First-principles data

We ran DFT-PBE on a freestanding sheet of Ta2NiSe5 (tantalum nickel selenide) (biaxially strained in plane by +3%) and found that its average nearest-neighbour interatomic distance is 2.490 angstrom, its thickness t measured between outermost atomic centres is 4.165 angstrom, its distance from tantalum to the closest atom in its first coordination shell is 2.576 angstrom and its d_max from Ta to its first coordination shell is 2.873 angstrom. We ran RPBE on SnNiRhMn (F-43m) and found that its ΔHf is -0.28 eV per atom.